entrance complex for the MoO2I + SiCl3I abstraction channel of the gas-phase MoO2I2 + SiCl3 reaction, total electron spin 1/2 by ωB97X-D3(BJ) -> r_Mo–I (bond cleaved in the reaction) 2.64 Å, Mayer bond order (MBO) of the Mo–I bond cleaved during the reaction 0.95, r(Si–I) for the bond made in the reaction 2.99 Å, MBO(Si–I) for the bond formed during the reaction 0.30
pre-reaction complex of the gas-phase silylation MoI4 + SiH4 → Mo(SiH3)I3 + HI, on the triplet surface by ωB97X-D3(BJ) -> r_Mo–I (bond cleaved in the reaction) 2.53 Å, Mayer bond order (MBO) of the Mo–I bond cleaved during the reaction 1.28, r_H–Si (bond cleaved in the reaction) 1.48 Å, Mayer bond order (MBO) of the H–Si bond cleaved during the reaction 0.94, r(Mo–Si) for the bond made in the reaction 4.41 Å, MBO(Mo–Si) for the bond formed during the reaction 0.00
the transition state of the gas-phase silylation MoI4 + SiH4 → Mo(SiH3)I3 + HI, triplet path by ωB97X-D3(BJ) -> bond-breaking Mo···I distance 2.96 Å, Mo–I Mayer BO (bond being broken) 0.50, bond-breaking H···Si distance 2.31 Å, H–Si Mayer BO (bond being broken) 0.06, d(Mo–Si) of the forming bond 2.54 Å, MBO(Mo···Si) for the bond being formed 0.93
the gas-phase ligand exchange MoO2I2 + SiH2Cl2 → MoO2ClI + SiH2ClI by ωB97X-D3(BJ) -> d(Mo-I) for the reacting bond of reactant 1 2.57 Å, Mo-I Mayer BO (reacting bond, reactant 1) 1.12, Mo Hirshfeld charge (first reactant) 0.75 e, second reactant's reacting Si–Cl bond length 2.04 Å, MBO(Si–Cl) for the reacting bond in the second reactant 1.18, Si Hirshfeld charge (reactant 2) 0.35 e